Simulation summary

formula & space group & case & experiment & theory & result \\
\hline
YZr$_{2}$N$_{3}$ (101) & I4/mmm, #139 & terminated by a half layer of N, with Zr, N and Y beneath & - & DFT (r2SCAN) & perpendicular relaxation of the outermost nitrogen atoms away from the slab's central plane -0.09 angstrom \\
magnetite (Fe3O4) & Fd-3m & (100) surface, ending in Fe over Fe2O4 & Fe3O4 (magnetite, Fd-3m): work function 5.2 eV (approximate value) & DFT (r2SCAN) & work function φ 3.75 eV \\